Computed values

crystal; system; theory; d(S–Ga) for the 3 closest Ga atoms [angstrom]; longitudinal force constant Φ_L(S–Ga) for the 3 Ga atoms nearest to S [eV/Å²]; 4th shortest S–Ga interatomic distance [angstrom]; bond-stretching force constant k between S and its 4th closest Ga atom [eV/Å²]
GaN; substitutional S impurity at the N site, q = +1; r2SCAN; 2.25; 7.8; 2.27; 6.9